At the PBE force theorem level, tetragonal Fe2Co4AlSi [P4/mmm] (transition: Curie) shows a θCW (magnetic force theorem) of 1304 K, a magnon bandwidth from the magnetic force theorem of 718 meV and a magnon stiffness calculated with the force theorem of 492 meV Å².

At the r2SCAN+rVV10 level, Eu2FeP2 [P-3m1] shows an enthalpy of formation of -1.02 eV per atom.

According to r2SCAN+U, NaLaBiFeO6 [P21] has an enthalpy of formation of -2.08 eV per atom.

According to r2SCAN+rVV10, tetragonal NpTe2 [P4/nmm] has a net magnetic moment μ of 1.33 μB/atom.

According to r2SCAN, orthorhombic DyCuGe2 [Cmcm] has an energy liberated on incorporation of O2 of 10.24 eV per molecule and a first-step gravimetric O2 capacity of 1.6 %.

According to LDA against the same mixture, hexagonal ZrTa2B6 [P6_3/mmc] (compare: mixture) has a LDA energy relative to the mixture of competing phases of 9 meV/atom.

According to PBE, Eu2ScTaO6 [P21/c] has a mass per unit volume of 7.88 g/cm3, an E_hull (compound itself excluded from the hull) of -44 meV/atom and an atomization energy per atom of 6.66 eV per atom.

According to r2SCAN, orthorhombic UNSe [Cmce] has a calculated band-gap energy of 0.00 eV.

At the r2SCAN+D4 level, triclinic Pt2Xe3F14 [P-1] shows a net magnetic moment μ of 0.00 μB/atom.

At the r2SCAN level, rhombohedral Yb2LuNbO6 [R3] shows a V/N of 13.2 Å³ per atom.

According to r2SCAN, Mn3Pd3P2 [P-62m] has a max. atomic moment of 3.93 Bohr magnetons, a saturation magnetic polarisation Js of 1.22 T, an abs((N_↑ − N_↓)/(N_↑ + N_↓)) at EF of 14 % and an energetic preference for ferromagnetism over the lowest-lying alternative ordering of 28 meV per magnetic atom.

According to r2SCAN, under hydrostatic pressure, tetragonal RbLaF4 [I4_1/amd] has a bulk modulus under hydrostatic pressure of 61 GPa.

At the r2SCAN+U linear response, Monte Carlo level, tetragonal Rb2NiPdF6 [P4/mmm] (transition: Néel) shows a linear-response Néel temperature TN of 433 K.

At the r2SCAN level, tetragonal Ba2CaMgSn2 [P-4m2] shows an enthalpy of formation of -0.76 eV per atom.

At the r2SCAN level, LiSiBO4 [C2221] shows an enthalpy of formation of -2.77 eV per atom.

At the r2SCAN+U level, tetragonal iron antimonate [I4_1md] shows a mass per unit volume of 6.03 g/cm3 and an E_hull (compound itself excluded from the hull) of -80 meV/atom. As measured, FeSbO4 (rutile, P42/mnm) has a density of 6 g/cm³ (powder).

According to HSE06, orthorhombic Li5AsS4Br2 [Amm2] has an enthalpy of formation of -1.15 eV per atom.

According to LDA against the same mixture, rhombohedral K4NbSb3O12 [R-3m] (compare: mixture) has a LDA energy relative to the mixture of competing phases of 21 meV/atom.

At the PBE level, rhombohedral Eu2VBr6 [R-3] shows a V/N of 37.0 Å³ per atom.

According to r2SCAN+U, Cs2V2F11 [I4/mmm] (remark: the magnetic order is undecided) has a net magnetic moment μ of 0.07 μB/atom.

At the PBE level, tetragonal K2Cu2TiSe4 [P4_2/mcm] shows a mass per unit volume of 4.15 g/cm3, an E_hull (compound itself excluded from the hull) of -78 meV/atom and an atomization energy per atom of 3.69 eV per atom.

According to PBE, TaGa3 [I4/mmm] has an enthalpy of formation of -0.16 eV per atom.

According to r2SCAN, orthorhombic CuZn2GaTe4 [Pmn2_1] has a mass per unit volume of 5.75 g/cm3, an E_hull (compound itself excluded from the hull) of 12 meV/atom and an atomization energy per atom of 2.79 eV per atom.

According to r2SCAN, monoclinic Na2CdO2 [Cc] has a V/N of 14.8 Å³ per atom.